rVV10 run on HfSeH₂ (R3̄m, No. 166), -3% (0001) biaxial strain finished: lowest optical phonon at the zone centre (negative if imaginary) = 46.92 cm⁻¹
r2SCAN meta-GGA run on ScAl₂N₃ (Immm, No. 71) finished: lowest optical phonon at the zone centre (negative if imaginary) = 206.3 cm⁻¹, mean lattice thermal conductivity at 300 K = 14.60 W/(m K), mean lattice thermal conductivity at 300 K with a single isotope of each element = 14.60 W/(m K)
GGA-PBEsol run on La₅Ga (Cmmm, No. 65) (remark: doubtful: it relaxed to a cell whose proportions differ from the given one's by over 8%) finished: lowest optical phonon at the zone centre (negative if imaginary) = 24.40 cm⁻¹
rVV10 run on BiSbAlS₄Cl (Cm, No. 8), cell parameters taken from BiSbAlS₄Br finished: lowest optical phonon at the zone centre (negative if imaginary) = 43.87 cm⁻¹
MACE-MPA-0 (machine-learned potential) run on LaHf₂NbO₈ (I4̄, No. 82) finished: lowest optical phonon at the zone centre (negative if imaginary) = 71.00 cm⁻¹
GGA-PBEsol run on chalcopyrite MgGeAs₂, at a pressure of 4.5 GPa finished: lowest optical phonon at the zone centre (negative if imaginary) = 46.82 cm⁻¹
r2SCAN meta-GGA run on LaYBi2 (R-3m), +1% biaxial strain in the (10-10) plane finished: lowest optical phonon at the zone centre (negative if imaginary) = 80.36 cm⁻¹
CHGNet 0.3.0 (machine-learned potential) run on GaIn₃As₄ (P3̄m1, No. 164), [11̄00]–[0001] shear strain: +3% finished: lowest optical phonon at the zone centre (negative if imaginary) = -95.63 cm⁻¹
DFT-LDA run on Ir₂Ni (P3̄m1, No. 164), +2% strain applied along the [112̄0] axis finished: lowest optical phonon at the zone centre (negative if imaginary) = 97.43 cm⁻¹
GGA-PBEsol run on B19 TiPt, [100]–[010] shear strain: +3.38% finished: lowest optical phonon at the zone centre (negative if imaginary) = 70.84 cm⁻¹
GGA-PBEsol run on BeCd3Se2Te2 (Pmm2) finished: lowest optical phonon at the zone centre (negative if imaginary) = 29.01 cm⁻¹
GGA-PBEsol run on ZnSe (P6₃mc, No. 186), cell parameters taken from ZnS finished: lowest optical phonon at the zone centre (negative if imaginary) = 17.83 cm⁻¹, mean electronic relative permittivity = 7.194, long-wavelength refractive index (mean over directions) = 2.682, birefringence (extraordinary less ordinary index) = 0.005; vs expt.: unstrained ZnSe (F-43m): refractive index = 2.4 (at 2500 nm); unstrained ZnSe (phase not stated): electronic permittivity = 5.9 (optical dielectric constant)
HSE06 hybrid DFT run on RhPtZnCd (Pmmm, No. 47) finished: lowest optical phonon at the zone centre (negative if imaginary) = 65.35 cm⁻¹
GGA-PBEsol run on Ba2SrZn2 (P-3m1) finished: lowest optical phonon at the zone centre (negative if imaginary) = 56.45 cm⁻¹, resistivity from phonons at 300 K (in the basal plane) = 130.4 μΩ cm, resistivity from phonons at 300 K (along c) = 107.5 μΩ cm, electron-phonon coupling constant λ = 1.222, electrons' mean free path at 300 K = 1.690 nm
PET-OMAD-S (machine-learned potential) run on Ta₂MoSi (P4₂/mmc, No. 131) finished: lowest optical phonon at the zone centre (negative if imaginary) = 92.01 cm⁻¹
HSE06 hybrid DFT run on Li₂GeMoN₄ (I4̄, No. 82), -1% (001) biaxial strain finished: lowest optical phonon at the zone centre (negative if imaginary) = 247.3 cm⁻¹
GGA-PBEsol run on CsRb₂Na₃As₂ (R3̄m, No. 166) finished: lowest optical phonon at the zone centre (negative if imaginary) = -30.02 cm⁻¹
PET-OMat-S+D3(BJ) (machine-learned potential) run on ZrSn₂S₂Se₄ (P3m1, No. 156) finished: lowest optical phonon at the zone centre (negative if imaginary) = 20.57 cm⁻¹
r2SCAN meta-GGA run on K₂GaYO₄ (P2/m, No. 10) (remark: doubtful: two programs disagree under PBEsol) finished: lowest optical phonon at the zone centre (negative if imaginary) = -32.36 cm⁻¹
GGA-PBEsol run on Cd3Hg2Zn3S8 (P3m1), -3% biaxial strain in the (0001) plane, other dimensions held finished: lowest optical phonon at the zone centre (negative if imaginary) = 12.99 cm⁻¹
GGA-PBEsol run on Ca₂Pb₃O₈ (C2/m, No. 12), at a pressure of 5 GPa finished: lowest optical phonon at the zone centre (negative if imaginary) = 69.51 cm⁻¹, mean electronic relative permittivity = 4.618, long-wavelength refractive index (mean over directions) = 2.149
GGA-PBEsol run on Li2NaNbSe4 (I-42m) (remark: doubtful: the cells may differ in a second way, such as a distortion that only some of them made, so their differences needn't come from the stated change) finished: lowest optical phonon at the zone centre (negative if imaginary) = 61.89 cm⁻¹
HSE06 hybrid DFT run on BaPtSn₂Si (I4mm, No. 107) finished: lowest optical phonon at the zone centre (negative if imaginary) = 89.35 cm⁻¹
bond-order (force field) run on Cd₃Se₂Te (P3m1, No. 156), biaxially strained by +3% in the (0001) plane, cell otherwise fixed finished: lowest optical phonon at the zone centre (negative if imaginary) = 26.70 cm⁻¹